Simulation summary

With RPBE, we obtain for Li2PtC2 [P-3m1] a DOS within ~0.2 eV of EF of 0.017 states/eV per atom.
Calculations on TiW [Pm-3m] (-0.5% isotropic strain within the (001) plane) with PBE yield a DOS within ~0.2 eV of EF of 1.672 states/eV per atom, a mean magnitude of the group velocity on the Fermi surface of 4.442 10⁵ m/s, a strain energy of 0.517 meV per atom and an avg. in-plane stress (+ = tension) of -0.931 GPa.
Calculations on Sn2SiC [Pmm2] with r2SCAN yield a DOS within ~0.2 eV of EF of 0.426 states/eV per atom and a mean magnitude of the group velocity on the Fermi surface of 6.548 10⁵ m/s.
Calculations on fluorite-type nickel disilicide with PBE yield a DOS within ~0.2 eV of EF of 0.304 states/eV per atom and a mean magnitude of the group velocity on the Fermi surface of 6.817 10⁵ m/s.
With PBEsol, we obtain for Au3Sn3Si [Cm] a DOS within ~0.2 eV of EF of 0.349 states/eV per atom.
Calculations on ZrMoN2 [P-6m2] (+0.5% isotropic strain within the (0001) plane) with r2SCAN yield a DOS within ~0.2 eV of EF of 0.379 states/eV per atom, a mean magnitude of the group velocity on the Fermi surface of 4.584 10⁵ m/s, a strain energy of 1.079 meV per atom and an avg. in-plane stress (+ = tension) of 2.760 GPa.
With optB88-vdW, we obtain for Hf2Ta3C5 [R-3m] a DOS within ~0.2 eV of EF of 0.261 states/eV per atom.
Calculations on CsCl-type VRu with LDA yield a DOS within ~0.2 eV of EF of 1.539 states/eV per atom and a mean magnitude of the group velocity on the Fermi surface of 3.152 10⁵ m/s.
Calculations on NiCu9 [P-6m2] with LAK yield a DOS within ~0.2 eV of EF of 0.379 states/eV per atom, a spin polarization near EF of -18.18 % and a largest local magnetic moment (spin contribution) of 0.546 μ_B.
With PBEsol, we obtain for Pd2GeSi [Pmn2_1] (+1% isotropic strain within the (100) plane) a DOS within ~0.2 eV of EF of 0.261 states/eV per atom, a strain energy of 0.370 meV per atom and an avg. in-plane stress (+ = tension) of 0.656 GPa.
With PBE+D3(BJ), we obtain for Zr2SSe3 [P3m1] (at the lattice parameters of Mo2SSe3) a DOS within ~0.2 eV of EF of 0.650 states/eV per atom.
Calculations on NbWCN [P3m1] (+2.25% equibiaxial strain in (0001), other strain components zero) with LDA yield a DOS within ~0.2 eV of EF of 0.169 states/eV per atom and a mean magnitude of the group velocity on the Fermi surface of 3.083 10⁵ m/s.
Calculations on Ni2Cu3 [C2/m] with LDA (remark: doubtful: the average over energy may be far from the value at the Fermi level itself, and can even change the other way) yield a DOS within ~0.2 eV of EF of 0.744 states/eV per atom.
Calculations on Li2Br3 [R-3c] with LDA yield a DOS within ~0.2 eV of EF of 1.040 states/eV per atom.
With PBEsol, we obtain for NbW2Si6 [Fmmm] (ε = +2% along [001], all other strain components zero) a DOS within ~0.2 eV of EF of 0.274 states/eV per atom, a strain energy of 7.386 meV per atom and a σ (uniaxial, tension positive) of 8.699 GPa.
With r2SCAN, we obtain for RhCo7 [Fmmm] a DOS within ~0.2 eV of EF of 0.773 states/eV per atom, a spin polarization near EF of -69.02 % and a largest local magnetic moment (spin contribution) of 1.943 μ_B.